Within HSE06-D3(BJ)//r2SCAN+rVV10, the etch step (*N)2(*NH)Si(CH3) + HCl(g) → (*N)2(*NH)SiCl + CH4(g) (HCl replacing CH3) on β-Si3N4(0001) (NH2: 6.0 nm⁻², NH: 6.0 nm⁻²) (periodic slab with a lateral area of 1.50 nm²) is found to have a computed band gap of the thin slab before the reaction step, including surface states of 4.18 eV, a slab HOMO energy vs. vacuum before the reaction step of -4.92 eV, an E_LUMO − E_vac of the slab before reaction of -0.74 eV, a computed electronic gap of the thin product slab (surface states included, no gas-phase products present) of 4.36 eV, a vacuum-referenced energy of the slab's highest occupied state after reaction and desorption of any volatile product of -5.13 eV and a lowest unoccupied energy level of the slab relative to vacuum after the reaction step and removal of any gaseous product of -0.77 eV. the reaction RuCl2(CO)3* → RuCl(CO)3* + Cl* on Ru/Si-terminated CsCl-type RuSi(110) precovered with 3.1 N(CH3)2 per nm² (0.97 nm² cell) was studied in harmonic transition-state theory on optB88-vdW//rev-vdW-DF2 (remark: the same calculation in rev-vdW-DF2 missed its lab check on clean surfaces' barriers; the barrier may be too high, as the path starts above the reactants' lowest state; the surface itself rearranges; may be too fast, as any rise to the separated fragments isn't counted), where its base-10 logarithm of the reaction probability per incident gas molecule at 300 °C, if not blocked by the layer equals 0.0. an adsorbed CH3C5H4 layer on iridium (100) (simulation cell of 1.19 nm² in the surface plane) was studied in rev-vdW-DF2, where its work function at a coverage of 3.4 per nm² equals 3.67 eV and its adsorbate Bader charge, averaged over the adlayer, at 3.4 adsorbates/nm² equals -0.34 e. initially bare Cu(100), after adsorbing 1.0 F per nm² (1.01 nm² cell) was studied in r2SCAN+rVV10 (remark: from a provisional projection), where its baseline mean ICOHP per surviving Cu–Cu back bond, prior to modification, surface Cu that goes on to bond 1 added F equals -0.91 eV and its post-modification mean ICOHP of surviving Cu-Cu back bonds at surface Cu bonded to 1 added F equals -0.80 eV. An O atom (bonded to 2 In and 1 Ga at 1.94 to 2.09 Å) in a-In–Ga–Zn–O with cation ratio In:Ga:Zn = 3:1:1 (defect-free quenched configuration #8) was studied in HSE06 on r2SCAN geometries (remark: such values missed their lab check; a learned potential made the glass), where its ¹⁷O quadrupolar coupling constant C_Q equals 4.02 MHz. outward O diffusion at Pt(111) (5 O adatoms per cell (10.6 nm⁻²), the most weakly bound one resurfacing from its preferred site at most 2.15 Å deep to its preferred surface site while the rest remain adsorbed) was studied in RPBE + harmonic transition-state theory on rescaled rev-vdW-DF2 geometries and vibrations (remark: not checked against measurements; the layer reconstructs the surface, and other reconstructions may be lower), where its base-10 logarithm of the rate constant in s⁻¹ at 200 °C equals 3.9, its base-10 logarithm of the rate constant in s⁻¹ at 300 °C equals 5.5 and its base-10 logarithm of the rate constant in s⁻¹ at 400 °C equals 6.7. Within HSE06 on r2SCAN+rVV10 geometries, Pca2₁ ZrO2 with 6.25% La on cation sites, compensated by vacancies on 1.56% of O sites (biaxially strained (0%) (001) film, single Zr30La2O63 SQS, coherent polarization reversal through the tetragonal structure) is found to have a computed energy gap (at the transition state) of 5.00 eV. Within G0W0@ωB97X-D3(BJ)//ωB97X-D3(BJ), gaseous Ru(acac)3 (name: tris(acetylacetonato)ruthenium) (remark: not checked against measurements) is found to have an EB of occupied level 7 (numbered from the HOMO, degenerate levels grouped) of 8.4 eV, an EB of occupied level 8 (numbered from the HOMO, degenerate levels grouped) of 8.5 eV, an EB of occupied level 9 (numbered from the HOMO, degenerate levels grouped) of 8.6 eV, an EB of occupied level 10 (numbered from the HOMO, degenerate levels grouped) of 9.2 eV, an EB of occupied level 11 (numbered from the HOMO, degenerate levels grouped) of 9.5 eV and an EB of occupied level 12 (numbered from the HOMO, degenerate levels grouped) of 10.1 eV.